DFT results

SiGe (F-43m) with Zn on 6.25% of the Si sites (1.5×10²¹ cm⁻³), ordered alloy, periodic array of neutral dopants, at the undoped r2SCAN lattice, no spin-orbit coupling by LAK on r2SCAN geometries (remark: the same calculation in HSE06 missed its lab check) => calculated dopant-induced band-gap change ΔEg between host-derived band edges -0.273 eV